| Compound | Case | Theory | Remark | E_t − E_v (+1/0), a-HfO2 [eV] |
|---|---|---|---|---|
| an O vacancy with added N near the interface of amorphous HfO2 on amorphous SiO2 | 5.5 Å into the amorphous HfO2 from interface 1 | TASK | one site in one model; a metastable level in HSE06; the same calculation in HSE06 missed its lab check | 1.22 |
| Hf-site Al near the a-HfO2/a-Al2O3 interface | interface 2, depth 5.5 Å into a-HfO2, 6 oxygen neighbors | HISS | one site in one model; a metastable level in HSE06; involves a charge at which the stack's own anions bond to each other; the same calculation in HSE06 missed its lab check | 1.99 |